- MgAs$_2$O$_4$ in P4$_2$/mbc, No. 135: DFT-r2SCAN cell volume per atom 14.0 Å³ per atom